Formula  Symmetry  System  Theory  Remark  Density of states within about 0.4 eV of the Fermi level [states/eV per atom]
trigonal B2NSb  P3m1, No. 156  at 2 GPa  DFT-LDA  doubtful: the average over energy may be far from the value at the Fermi level itself, and can even change the other way  0.252